Computed values

Calculations on Ga_Zn (next to 4 S) in rhombohedral Mg2Zn2S3Se (R3m) (site fraction 1/8) with PBEsol yield a substitution energy E_sub of 1.34 eV.